Simulation summary

LAK on r²SCAN geometries gives a Zn atom (bonded to 5 O; to 4 O without the defect; 2.59 Å from the defect) at interstitial H (charge -1; as a hydroxyl; nearest metals Ga at 2.4 Å, Zn at 2.6 Å, Ga at 2.6 Å, In at 2.7 Å and In at 2.9 Å) in amorphous phase of InGaZnO4 (3 K/ps quench) (remark: such values missed their lab check; a learned potential made the glass; metals trap two of the electrons, and in HSE06 such forms are almost never as stable as charge +1; includes a lasting rearrangement of the glass) a ⁶⁷Zn quadrupole coupling C_Q (eQV_zz/h) of 25.7 MHz.